Formula; Space group; Functional; Shear modulus [GPa]; Young's modulus [GPa]
trigonal CaMnIrO6; P-31c; r2SCAN; 54; 140